First-principles data

crystal; case; method; remark; energy relative to 0.375 perovskite CaTiO3 + 0.625 perovskite CaSnO3 [meV per formula unit]
perovskite CaTiO3 with 5 Sn for Ti in 8 formula units; one quasi-random cell, stress-free; r2SCAN+rVV10; not checked against measurements; 36.7